DFT results

CdMnTe2 in Cm by DFT (PBEsol) (remark: doubtful) => harmonic average of the effective mass of holes over crystal directions 0.380 mₑ
Al2NP in P-6m2 by DFT-LDA => harmonic average of the effective mass of holes over crystal directions 1.162 mₑ